Calculated properties

According to DFT (LDA), TiInO3 (R3c) (remark: doubtful: it includes the strain energy of another functional's geometry) has an alloy formation enthalpy from the R-3c parent compounds Ti2O3 and In2O3 of 84.76 meV per atom.